- Pa₃Al in I4/mmm: anisotropic Eliashberg theory in r2SCAN Tc (anisotropic Eliashberg, r2SCAN) 0.3 K
- W₃NiB₃ in Cmcm: anisotropic Eliashberg theory in r2SCAN Tc (anisotropic Eliashberg, r2SCAN) 0.0 K
- Zr₃TaC₄ in Pm-3m: anisotropic Eliashberg theory in r2SCAN Tc (anisotropic Eliashberg, r2SCAN) 1.6 K
- Zr₈O₂N₃ in C2/m: anisotropic Eliashberg theory in r2SCAN Tc (anisotropic Eliashberg, r2SCAN) 3.3 K
- Y8As3S4 in C2/m: anisotropic Eliashberg theory in r2SCAN Tc (anisotropic Eliashberg, r2SCAN) 0.0 K
- MnP-type palladium monosilicide in Pnma: anisotropic Eliashberg theory in r2SCAN Tc (anisotropic Eliashberg, r2SCAN) 0.2 K; vs experimental value: superconducting temperature 0.9 K (MnP type, oP8)
- Ta2Al4C5 in R-3m: anisotropic Eliashberg theory in r2SCAN Tc (anisotropic Eliashberg, r2SCAN) 8.2 K
- HfTiN in Pmn2₁: anisotropic Eliashberg theory in r2SCAN Tc (anisotropic Eliashberg, r2SCAN) 1.2 K
- PrPtAl in P-62m: anisotropic Eliashberg theory in r2SCAN Tc (anisotropic Eliashberg, r2SCAN) 4.9 K
- Pr₇Pt₃ in P6₃mc: anisotropic Eliashberg theory in r2SCAN Tc (anisotropic Eliashberg, r2SCAN) 1.5 K
- Zr₄Ta₂C₅ in C2/m: anisotropic Eliashberg theory in r2SCAN Tc (anisotropic Eliashberg, r2SCAN) 0.1 K
- Pb₂La₄Cl₃ in P-3m1: anisotropic Eliashberg theory in r2SCAN Tc (anisotropic Eliashberg, r2SCAN) 0.4 K